Calculated properties

| Compound | Symmetry | Case | Theory | Remark | Result |
|---|---|---|---|---|---|
| MgO | Fm-3m | Mn on Mg's site, net spin 4 μB at charge +1 and 5 μB at charge 0 | DD-r²SCAN | such values missed their lab check | photoluminescence linewidth at 0 K for recombination of a conduction-band electron with the defect in charge state +1 0.90 eV; emission linewidth at 0 K for hole capture by the 0 charge state 0.73 eV |
| the gas-phase protolysis TaBr2F3 + HF → TaBrF4 + HBr | - | - | transition-state theory with Eckart tunneling on PBE0-D3(BJ)//ωB97X-D3(BJ) | the same calculation in ωB97M-V missed its lab check on rates; overstated, as the saddle lies below the reactants | log₁₀ of the second-order rate constant (cm³ molecule⁻¹ s⁻¹) in the infinite-pressure limit at 100 °C -12.3; log₁₀ of the second-order rate constant (cm³ molecule⁻¹ s⁻¹) in the infinite-pressure limit at 200 °C -12.5; log₁₀ of the second-order rate constant (cm³ molecule⁻¹ s⁻¹) in the infinite-pressure limit at 300 °C -12.6; log₁₀ of the second-order rate constant (cm³ molecule⁻¹ s⁻¹) in the infinite-pressure limit at 400 °C -12.7 |
| SiMe3Cl adsorbed on fluorinated α-Al2O3(0001), with 5.1 terminal F and 5.1 bridging F per nm² | - | coverage 0.73 per nm², intact | r²SCAN+rVV10 | not checked against measurements | energy of adsorption, negative when adsorption is favorable -0.85 eV |
| amorphous 2:1:3 indium-gallium-zinc oxide | - | In atom (bonded to 6 O; 3.89 Å from the defect) at interstitial H (charge +1; as a hydroxyl; nearest metals Zn at 2.5 Å, Zn at 2.5 Å, Zn at 2.6 Å, In at 2.7 Å and In at 3.2 Å) | HSE06 on r²SCAN geometries | such values missed their lab check, which had only other elements; a learned potential made the glass; includes a lasting rearrangement of the glass | indium-115 quadrupolar coupling C_Q 179 MHz |